r2SCAN run on FeNb₁₄W (space group Cmmm, #65) finished: formation energy = 0.02 eV/atom